Simulation summary

Within HSE, Ba2Si (Fm-3m, No. 225) is found to have a calculated smallest valence-to-conduction band separation at the same k-point of 0.39 eV, a calculated band-gap energy (incl. SOC) of 0.33 eV and a calculated minimum direct band gap with spin-orbit coupling of 0.33 eV.